DFT results

Task: estimate the G0W0 with the Bethe-Salpeter equation (from r²SCAN) result for In2SnO5 (Cmcm) (remark: estimated for the indirect exciton, with the direct one at 3.31 eV).
Answer: calculated optical energy gap from BSE on top of G0W0 3.18 eV

Task: estimate the r2SCAN result for the (001) surface of Ti4CuAg (P4/mmm).
Answer: surface energy per unit area 1.46 J m-2